{"formula": "diamond (C)", "case": "neutral C interstitial (C_i), 54-atom host supercell", "xc": "DFT (r2SCAN)", "remark": "doubtful", "max. atomic spin moment m_s [μ_B]": 0.261}
{"formula": "(010) B4Cr surface", "sg": "Pnnm", "case": "film thickness 10.9 Å", "xc": "DFT (LDA)", "calculated bandgap energy [eV]": 0.0}
{"formula": "O7Sc2SiTi", "sg": "Cm", "case": "neutral O vacancy (V_O) (site 4 of 5), 33-atom cell, μ_i = μ_i(pure element)", "xc": "DFT (LDA)", "remark": "doubtful: it includes the strain energy of another functional's geometry", "formation enthalpy [eV]": 6.7}
{"formula": "Mg3SiGe2N6", "sg": "P31m", "xc": "RPBE", "remark": "doubtful", "reciprocal of the direction-averaged inverse hole effective mass [m₀]": 0.521}